ωB97M-V without VV10//ωB97X-D3(BJ) run on gaseous Si(OH)3(OEt), name: ethoxytrihydroxysilane finished: permanent dipole moment (PDM) = 0.38 D
ωB97M-V without VV10//ωB97X-D3(BJ) run on gaseous MoCl2(NCMe), name: (acetonitrile)dichloromolybdenum finished: permanent dipole moment (PDM) = 3.01 D
scalar-relativistic r²SCAN run on single gas-phase pair of neutral Be and Ti atoms, lowest electronic state found, positive if the Ti end is positive finished: dipole moment at R = 0.07 Å = 1.62 D, dipole moment at R = 0.1 Å = 1.44 D, dipole moment at R = 0.125 Å = 1.27 D, dipole moment at R = 0.15 Å = 1.09 D, dipole moment at R = 0.2 Å = 0.84 D, dipole moment at R = 0.25 Å = 0.68 D
ωB97M-V without VV10//ωB97X-D3(BJ) run on gaseous Ni(EtCp)H, name: (ethylcyclopentadienyl)hydridonickel finished: permanent dipole moment (PDM) = 1.75 D
scalar-relativistic r²SCAN run on single gas-phase pair of neutral Ba and W atoms, lowest electronic state found, positive if the W end is positive finished: dipole moment at R = 1.5 Å = -0.82 D, dipole moment at R = 1.6 Å = -0.94 D, dipole moment at R = 1.8 Å = -1.77 D, dipole moment at R = 2 Å = -3.31 D, dipole moment at R = 2.2 Å = -6.00 D, dipole moment at R = 2.4 Å = -6.44 D
scalar-relativistic r²SCAN run on an isolated pair of neutral Sc and Sb atoms, lowest electronic state found, positive if the Sb end is positive finished: dipole moment at R = 1.2 Å = -5.14 D, dipole moment at R = 1.3 Å = -2.38 D, dipole moment at R = 1.4 Å = -2.40 D, dipole moment at R = 1.5 Å = -2.19 D, dipole moment at R = 1.6 Å = -0.83 D, dipole moment at R = 1.8 Å = -2.75 D
PBE0-D3(BJ) run on gaseous Zr(OMe)4(thf), thf: tetrahydrofuran finished: dipole moment of the molecule, μ = 2.34 D, highest occupied molecular orbital (HOMO) energy = -7.14 eV, theoretical HOMO/LUMO gap, ΔEH-L = 6.87 eV, zero-point correction = 745.9 kJ/mol, S°_298 = 661 J/(mol K), strongest infrared absorption peak, harmonic wavenumber = 1206 1/cm
ωB97M-V without VV10//ωB97X-D3(BJ) run on gaseous MoO(OH), name: hydroxooxomolybdenum finished: permanent dipole moment (PDM) = 2.34 D
scalar-relativistic r²SCAN run on single gas-phase pair of neutral Nb and Te atoms, lowest electronic state found, positive if the Te end is positive finished: dipole moment at R = 0.8 Å = 0.28 D, dipole moment at R = 0.9 Å = 0.52 D, dipole moment at R = 1 Å = 0.73 D, dipole moment at R = 1.1 Å = 0.79 D, dipole moment at R = 1.2 Å = 0.51 D, dipole moment at R = 1.3 Å = 1.19 D
PBE0-D3(BJ) run on gaseous Ti(MeCp)Br3 finished: dipole moment of the molecule, μ = 4.68 D, highest occupied molecular orbital (HOMO) energy = -7.45 eV, theoretical HOMO/LUMO gap, ΔEH-L = 4.57 eV, zero-point correction = 305.1 kJ/mol, S°_298 = 474 J/(mol K), strongest infrared absorption peak, harmonic wavenumber = 852 1/cm
ωB97M-V without VV10//ωB97X-D3(BJ) run on gaseous Sn(iPr)(NMe2)3, name: tris(dimethylamido)(isopropyl)tin finished: permanent dipole moment (PDM) = 1.17 D
scalar-relativistic r²SCAN run on single gas-phase pair of neutral Mn and La atoms, lowest electronic state found, positive if the La end is positive finished: dipole moment at R = 0.3 Å = 2.69 D, dipole moment at R = 0.35 Å = 1.07 D, dipole moment at R = 0.4 Å = 0.26 D, dipole moment at R = 0.45 Å = 0.13 D, dipole moment at R = 0.5 Å = -0.46 D, dipole moment at R = 0.6 Å = 0.83 D